Simulation summary

iridium (Ir) (#225), atomic nitrogen adsorbed on the (111) surface, unreconstructed, with the B step (close-packed, with a triangular microfacet), on the vicinal (332) surface with terraces 12.5 Å wide, one N per 8.1 Å of step, with N at the step, in an fcc hollow, bonded to 2 Ir of the terrace and 1 Ir of the step's foot | GGA-PBEsol (remark: not checked against measurements; on a coarse k-mesh; may be a saddle) | energy above its best site at the step: 1.04 eV